LDA gives α-NaFeO2-type HfN2Sr (remark: doubtful: it includes the strain energy of another functional's geometry) an E_f of -1.8 eV/atom.
GGA-PBEsol gives Ag2MgSSe3Sn [Cm] an E_f of -0.5 eV/atom.
AM05 gives BaCs2F6Sr [Fm-3m] (remark: doubtful: it includes the strain energy of another functional's geometry) an E_f of -3.3 eV/atom.
r²SCAN predicts that Al2Se4Zn [I-4] (remark: doubtful: it includes the strain energy of another functional's geometry) has an E_f of -1.0 eV/atom.